Computed values

V_O with added S near the a-HfO$_2$/a-In$_3$GaZn$_2$O$_8$ interface, depth in a-HfO$_2$ = 0.1 Å, relative to interface 1 by r²SCAN (remark: one site in one model; a metastable level in HSE06; the glass itself may hold the carrier; the defect moves or rebonds away from this site; includes a wider rearrangement of the stack; its depth differs with its charge; the same calculation in HSE06 missed its lab check) → E$_t$ − E$_v$ (+4/+3), a-In$_3$GaZn$_2$O$_8$ 1.08 eV
nitrogen on the oxygen site near the interface of a-Al$_2$O$_3$ on a-In$_3$GaZn$_2$O$_8$, depth in a-In$_3$GaZn$_2$O$_8$ = 0.1 Å, relative to interface 1 by HSE (remark: one site in one model; one charge is only metastable; the glass itself may hold the carrier; includes a wider rearrangement of the stack; an unsure charge correction; its depth differs with its charge; this method missed its lab check) → E$_t$ − E$_v$ (+3/+2), a-In$_3$GaZn$_2$O$_8$ 2.66 eV